[r2SCAN+U+rVV10] CrBr2 [C2/m, no. 12]: Cr 3d orbital occupancy per atom = 4.7, DOS-weighted average of E − E_VBM over occupied Cr 3d states = -1.81 eV, Br 4p orbital occupancy per atom = 5.4, DOS-weighted average of E − E_VBM over occupied Br 4p states = -3.32 eV
[r2SCAN meta-GGA] Ac2UO6 [Immm, no. 71]: U 5f orbital occupancy per atom = 2.4, DOS-weighted average of E − E_VBM over occupied U 5f states = -1.66 eV, O 2p orbital occupancy per atom = 4.6, DOS-weighted average of E − E_VBM over occupied O 2p states = -1.87 eV
[r2SCAN meta-GGA] Sr2Ag4ZnGa3 [P-4m2]: Ga 4p orbital occupancy per atom = 2.8, occupied Ga 4p band centre relative to EF = -2.22 eV
[r2SCAN+rVV10] V3Se4S2 [P-6m2, no. 187]: V 3d orbital occupancy per atom = 3.8, occupied V 3d band centre relative to EF = -2.26 eV, Se 4p orbital occupancy per atom = 4.3, occupied Se 4p band centre relative to EF = -2.88 eV, S 3p orbital occupancy per atom = 4.4, occupied S 3p band centre relative to EF = -3.37 eV
[r2SCAN+rVV10] ZrTi2Se6 [C2/m]: Zr 4d orbital occupancy per atom = 2.7, Ti 3d orbital occupancy per atom = 2.6, occupied Ti 3d band centre relative to EF = -2.99 eV, Se 4p orbital occupancy per atom = 4.5, occupied Se 4p band centre relative to EF = -2.88 eV
[r2SCAN+rVV10] C5H5AlBr3N [P2_1/c, no. 14]: C 2p orbital occupancy per atom = 2.8, DOS-weighted average of E − E_VBM over occupied C 2p states = -4.47 eV, Br 4p orbital occupancy per atom = 5.4, DOS-weighted average of E − E_VBM over occupied Br 4p states = -1.05 eV
[r2SCAN meta-GGA] MgNi2Ge [P63/mmc]: Ni 3d orbital occupancy per atom = 9.0, occupied Ni 3d band centre relative to EF = -1.90 eV, Ge 4s orbital occupancy per atom = 1.6, occupied Ge 4s band centre relative to EF = -9.46 eV, Ge 4p orbital occupancy per atom = 3.4, occupied Ge 4p band centre relative to EF = -4.02 eV
[r2SCAN meta-GGA] Ag3BSe4 [Pmn2_1, no. 31]: Ag 4d orbital occupancy per atom = 9.7, occupied Ag 4d band centre relative to EF = -3.84 eV, B 2p orbital occupancy per atom = 2.3, Se 4p orbital occupancy per atom = 4.5, occupied Se 4p band centre relative to EF = -2.92 eV